Calculations on HfZrPdN [Cmcm] with r2SCAN yield a ratio of the highest to the lowest plasma frequency of 1.37.